Task: estimate the DFT (r2SCAN) result for trigonal In₄N₅Zr₈ (P3m1) (no spin).
Answer: cell volume per atom 17.0 Å³/atom

Task: estimate the DFT (r2SCAN) result for tetragonal Cu₂InZr₂ (P4₂/mnm).
Answer: cell volume per atom 17.8 Å³/atom

Task: estimate the DFT (r2SCAN) result for monoclinic Au₂F₈Sn (C2/m).
Answer: cell volume per atom 15.9 Å³/atom

Q: What does r²SCAN+U give for monoclinic MoO₅Ta (C2/c)?
A: The cell volume per atom is 12.1 Å³/atom.

Task: estimate the HSEsol result for triclinic AlAu₁₂Bi₁₆La₁₁ (P1).
Answer: cell volume per atom 26.8 Å³/atom

Q: What does r²SCAN+U give for monoclinic La₂MgNiO₆ (C2/m)?
A: The cell volume per atom is 11.4 Å³/atom.

Q: What does DFT (r2SCAN) give for tetragonal GeRb₂Te₄Zn (I4̄2m)?
A: The cell volume per atom is 34.7 Å³/atom.

Task: estimate the hybrid DFT (HSE06) result for monoclinic Ge₃Mn₂O₈ (C2/m).
Answer: cell volume per atom 10.7 Å³/atom